Computed values

Q: What does r²SCAN give for a random substitutional alloy of Si₀.₉₆₇Nb₀.₀₃₃C [F4̄3m, cubic]?
A: The mean magnitude of ms(Nb) inside atomic spheres is 0.22 μ_B.

Q: What does r2SCAN+rVV10 give for a random substitutional alloy of W₀.₂₅Ta₀.₇₅S₂ [R3m, rhombohedral]?
A: The mean magnitude of ms(Ta) inside atomic spheres is 0.11 μ_B.

Task: estimate the r2SCAN+U result for a random substitutional alloy of YTi₀.₅Mn₀.₅O₃ [Pnma, orthorhombic].
Answer: mean magnitude of ms(Mn) inside atomic spheres 4.10 μ_B and mean magnitude of ms(Ti) inside atomic spheres 0.07 μ_B

Q: What does r2SCAN+U give for a random alloy of LuNi0.75Mn0.25O3 [Pnma]?
A: The mean magnitude of ms(Mn) inside atomic spheres is 2.69 μ_B and the mean magnitude of ms(Ni) inside atomic spheres is 1.31 μ_B.

Q: What does r²SCAN give for a random substitutional alloy of Fe₀.₂₅Mn₀.₇₅Pt [P4/mmm, tetragonal] (remark: One of its two starts of the spins gave no result, and may have been far lower, so its energies are only upper limits)?
A: The mean magnitude of ms(Mn) inside atomic spheres is 4.06 μ_B, the mean magnitude of ms(Fe) inside atomic spheres is 3.38 μ_B and the mean magnitude of ms(Pt) inside atomic spheres is 0.41 μ_B.

Q: What does r²SCAN give for a random substitutional alloy of (Co₀.₇₅Fe₀.₂₅)₂MnAl [Fm3̄m, cubic]?
A: The mean magnitude of ms(Co) inside atomic spheres is 1.18 μ_B, the mean magnitude of ms(Fe) inside atomic spheres is 2.70 μ_B, the mean magnitude of ms(Mn) inside atomic spheres is 3.05 μ_B and the mean magnitude of ms(Al) inside atomic spheres is 0.11 μ_B.

Q: What does r²SCAN give for a random alloy of Fe0.233Ni0.767B [Cmcm]?
A: The mean magnitude of ms(Fe) inside atomic spheres is 1.57 μ_B.

Task: estimate the r2SCAN+U result for a random alloy of GdNi0.25Fe0.75O3 [Pnma].
Answer: mean magnitude of ms(Gd) inside atomic spheres 6.86 μ_B, mean magnitude of ms(Fe) inside atomic spheres 3.85 μ_B and mean magnitude of ms(Ni) inside atomic spheres 1.04 μ_B

Q: What does r²SCAN give for a random alloy of CaIr0.25Pt0.75O3 [Cmcm]?
A: The mean magnitude of ms(Ir) inside atomic spheres is 0.41 μ_B.

Q: What does r2SCAN+rVV10 give for a random alloy of Cd0.938Rh0.062Se [P63mc]?
A: The mean magnitude of ms(Rh) inside atomic spheres is 1.13 μ_B.

Q: What does r²SCAN give for a random substitutional alloy of YSi₀.₂₅Co₀.₇₅ [Cmcm, orthorhombic]?
A: The mean magnitude of ms(Y) inside atomic spheres is 0.05 μ_B and the mean magnitude of ms(Co) inside atomic spheres is 1.45 μ_B.

Q: What does r²SCAN give for a random alloy of V0.25Fe0.75 [Im-3m]?
A: The mean magnitude of ms(Fe) inside atomic spheres is 2.58 μ_B and the mean magnitude of ms(V) inside atomic spheres is 1.32 μ_B.

Q: What does r2SCAN+U give for a random substitutional alloy of La₂NiPt₀.₂₅Mn₀.₇₅O₆ [P2₁/c, monoclinic]?
A: The mean magnitude of ms(Ni) inside atomic spheres is 1.65 μ_B, the mean magnitude of ms(Mn) inside atomic spheres is 2.74 μ_B and the mean magnitude of ms(Pt) inside atomic spheres is 0.06 μ_B.

Task: estimate the r²SCAN result for a random substitutional alloy of Co₂FeGa₀.₅Si₀.₅ [Fm3̄m, cubic].
Answer: mean magnitude of ms(Co) inside atomic spheres 1.41 μ_B and mean magnitude of ms(Fe) inside atomic spheres 3.01 μ_B

Q: What does r2SCAN+U give for a random alloy of Gd0.375Ca0.625TiO3 [Pnma]?
A: The mean magnitude of ms(Gd) inside atomic spheres is 6.85 μ_B and the mean magnitude of ms(Ti) inside atomic spheres is 0.27 μ_B.

Task: estimate the r²SCAN result for a random substitutional alloy of Cr₀.₂₅Ti₀.₇₅B₂ [P6/mmm, hexagonal].
Answer: mean magnitude of ms(Cr) inside atomic spheres 1.82 μ_B

Q: What does r²SCAN give for a random alloy of Ni3Ge0.75Fe0.25 [Pm-3m]?
A: The mean magnitude of ms(Ni) inside atomic spheres is 0.35 μ_B and the mean magnitude of ms(Fe) inside atomic spheres is 3.27 μ_B.

Task: estimate the r2SCAN+U result for a random substitutional alloy of Co₀.₅Zn₀.₅PtF₆ [R3̄, rhombohedral].
Answer: mean magnitude of ms(Co) inside atomic spheres 2.64 μ_B

Q: What does r²SCAN give for a random substitutional alloy of Ti₂.₅V₂.₅Te₄ [I4/m, tetragonal]?
A: The mean magnitude of ms(V) inside atomic spheres is 1.97 μ_B and the mean magnitude of ms(Ti) inside atomic spheres is 0.83 μ_B.

Q: What does r²SCAN give for a random substitutional alloy of Fe₀.₇₅Al₀.₂₅Pt₃ [Pm3̄m, cubic]?
A: The mean magnitude of ms(Fe) inside atomic spheres is 3.61 μ_B and the mean magnitude of ms(Pt) inside atomic spheres is 0.09 μ_B.

Task: estimate the r2SCAN+U result for a random substitutional alloy of LaV₀.₂₅Cr₀.₇₅O₃ [Pnma, orthorhombic].
Answer: mean magnitude of ms(Cr) inside atomic spheres 2.36 μ_B and mean magnitude of ms(V) inside atomic spheres 1.45 μ_B

Task: estimate the r²SCAN result for a random substitutional alloy of V₀.₅Nb₀.₅Pt₂ [Immm, orthorhombic].
Answer: mean magnitude of ms(V) inside atomic spheres 0.97 μ_B

Q: What does r²SCAN give for a random substitutional alloy of MnIr₀.₇₅Rh₀.₂₅ [P4/mmm, tetragonal]?
A: The mean magnitude of ms(Mn) inside atomic spheres is 3.47 μ_B.

Q: What does r2SCAN+U give for a random alloy of MgV0.5Cr1.5O4 [Fd-3m]?
A: The mean magnitude of ms(Cr) inside atomic spheres is 2.43 μ_B and the mean magnitude of ms(V) inside atomic spheres is 1.52 μ_B.